DFT results

When amorphous indium gallium zinc oxide with In:Ga:Zn = 1:4:1 is calculated with hybrid DFT (HSE06) (remark: a learned potential made the glass; this method's gaps are too narrow, to judge by measurements; larger cells give narrower gaps), the computed bandgap with tail states included is 2.97 eV.
When amorphous indium gallium zinc oxide with In:Ga:Zn = 5:1:6 is calculated with DFT (r2SCAN) (remark: a learned potential made the glass; this method's gaps are too narrow, to judge by measurements; larger cells give narrower gaps), the computed bandgap with tail states included is 1.08 eV.
We ran DD-PBE0 on r²SCAN+rVV10 cells on amorphous Ta2O5 (remark: a learned potential made the glass) and found that its computed bandgap including band-tail states is 5.39 eV.
We ran DD-PBE0 on amorphous indium gallium oxide with In:Ga = 3:1 (remark: a learned potential made the glass; larger cells give narrower gaps) and found that its computed bandgap with tail states included is 3.01 eV.
We ran DD-PBE0 on amorphous indium niobium oxide with In:Nb = 5:1 (remark: a learned potential made the glass; not checked against measurements; larger cells give narrower gaps) and found that its computed bandgap with tail states included is 3.34 eV.
When amorphous indium gallium oxide with In:Ga = 1:5 is calculated with TASK (remark: a learned potential made the glass; this method's gaps are too narrow, to judge by measurements; larger cells give narrower gaps), the computed bandgap with tail states included is 3.13 eV.
When amorphous InGaZnO4 is calculated with DD-PBE0 on r²SCAN+rVV10 cells (remark: a learned potential made the glass), the computed bandgap including band-tail states is 3.38 eV.
When amorphous gallium zinc oxide with Ga:Zn = 1:1 is calculated with DFT (r2SCAN) (remark: a learned potential made the glass; this method's gaps are too narrow, to judge by measurements; larger cells give narrower gaps), the computed bandgap with tail states included is 1.71 eV.